Computed values

Calculations on the (01-14) surface plane of trigonal Be2Sr4Sb2S3 (P-3m1) with r2SCAN+rVV10 yield a surface energy of 0.58 J/m2. Calculations on the (100) surface plane of orthorhombic Sn2CdO5 (Cmcm) with r²SCAN yield a surface energy of 0.88 J/m2. With r²SCAN, we obtain for the (110) surface plane of tetragonal Mn2YB2C (I4/mmm) a surface energy of 1.74 J/m2. Calculations on the (010) surface plane of monoclinic Sc5Lu6SiO17N (Cm) with r²SCAN yield a surface energy of 1.32 J/m2.